An H atom (of a hydroxyl; nearest O at 1.006 and 1.58 Å; its O has Ga at 1.82 Å (which has 4 O), In at 2.24 Å (6 O)) at interstitial H (charge -1; as a hydroxyl; nearest metals Ga at 2.4 Å, In at 2.5 Å, In at 2.6 Å, In at 2.8 Å and Ga at 3.0 Å) in low-density a-InGaZnO4 model with ρ = 4.75 g·cm⁻³ was studied in HSE06 on r²SCAN geometries (remark: such values missed their lab check, which had only other elements; a learned potential made the glass; it may ionize in a larger cell; metals trap two of the electrons, and in HSE06 such forms are almost never as stable as charge +1), where its ²H quadrupole coupling constant C_Q equals 0.171 MHz and its quadrupolar asymmetry parameter η_Q equals 0.06.